Calculated properties

Calculations on tetragonal Na$_3$Cl$_2$Br in I4/mmm, tetragonal ((110)-plane biaxial strain: +3%) with PBE yield an elastic strain energy of 5.011 meV/atom and an average in-plane stress (tensile positive) of 1.179 GPa.
Calculations on L10 NiFe in P4/mmm (+2% uniaxial strain along [001]) with MACE-MPA-0 (machine-learned potential) yield an elastic strain energy of 3.196 meV/atom and a stress along the uniaxial loading direction (positive for tension) of 4.526 GPa.
With SevenNet-l3i5 (machine-learned potential), we obtain for rhombohedral In$_2$Zn$_2$CdO$_6$ in R3m, rhombohedral ((11$\bar{2}$0)-plane biaxial strain: -0.8%) an elastic strain energy of 0.875 meV/atom and an average in-plane stress (tensile positive) of -1.244 GPa.
With MACE-MPA-0 (machine-learned potential), we obtain for rhombohedral Al$_3$B$_2$P$_2$As$_3$ in R3m, rhombohedral ((11$\bar{2}$0)-plane biaxial strain: -2%) an elastic strain energy of 7.340 meV/atom and an average in-plane stress (tensile positive) of -3.163 GPa.
With PBEsol, we obtain for monoclinic AlInCu$_2$O$_4$ in C2/m, monoclinic (+1% [100] uniaxial strain) an elastic strain energy of 1.001 meV/atom.
Calculations on monoclinic InGa$_2$BAs$_4$ in Pm, monoclinic ((001)-plane biaxial strain: +1.2%) with GFN1-xTB (tight binding) yield an elastic strain energy of 2.407 meV/atom and an average in-plane stress (tensile positive) of 1.508 GPa.
Calculations on hexagonal PbZnMg$_{10}$ in P$\bar{6}$2m, hexagonal ((0001)-plane biaxial strain: +0.75%) with SevenNet-0 (machine-learned potential) yield an elastic strain energy of 0.293 meV/atom and an average in-plane stress (tensile positive) of 0.282 GPa.
With GFN1-xTB (tight binding), we obtain for orthorhombic NiCo$_2$RuSi$_8$ in Cmmm, orthorhombic ((001)-plane biaxial strain: -2%) (remark: doubtful: it relaxed to a cell whose proportions differ from the given one's by over 8%) an elastic strain energy of 5.542 meV/atom and an average in-plane stress (tensile positive) of -3.070 GPa.
Calculations on orthorhombic MnCu$_2$GeS$_4$ in Pmn2$_1$, orthorhombic (+3% [001]/[100] shear strain) with SevenNet-l3i5 (machine-learned potential) yield an elastic strain energy of 1.049 meV/atom and a shear stress component of 0.582 GPa.
Calculations on B1 ZrC (uniaxial [001] strain of +4.5%, laterally clamped) with PET-MAD-S 1.6 (machine-learned potential) yield an elastic strain energy of 33.15 meV/atom and a stress along the uniaxial loading direction (positive for tension) of 16.68 GPa.
With SevenNet-0 (machine-learned potential), we obtain for monoclinic Bi$_2$Ni in C2/m, monoclinic ((001)-plane biaxial strain: -1.6%) an elastic strain energy of 2.101 meV/atom and an average in-plane stress (tensile positive) of -0.900 GPa.
Calculations on orthorhombic Mo$_2$S$_3$Se in Pmn2$_1$, orthorhombic ((010)-plane biaxial strain: +3%) with PBE+D3(BJ) yield an elastic strain energy of 24.38 meV/atom and an average in-plane stress (tensile positive) of 7.141 GPa.
With CHGNet 0.3.0 (machine-learned potential), we obtain for monoclinic Ga$_8$P$_3$As$_5$ in P2, monoclinic (-1.5% [100] uniaxial strain) an elastic strain energy of 0.500 meV/atom and a stress along the uniaxial loading direction (positive for tension) of -0.448 GPa.
Calculations on rhombohedral SnGe in R3m, rhombohedral ((0001)-plane biaxial strain: +2%) with MACE-MPA-0 (machine-learned potential) yield an elastic strain energy of 5.310 meV/atom and an average in-plane stress (tensile positive) of 1.398 GPa.
With CHGNet 0.3.0 (machine-learned potential), we obtain for monoclinic CSi$_2$ in C2/m, monoclinic ((100)-plane biaxial strain: -2.4%) an elastic strain energy of 8.631 meV/atom and an average in-plane stress (tensile positive) of -4.049 GPa.
Calculations on 2H-InAs (+2% [1$\bar{1}$00] uniaxial strain) with PBEsol+D3(BJ) yield an elastic strain energy of 2.367 meV/atom and a stress along the uniaxial loading direction (positive for tension) of 1.445 GPa.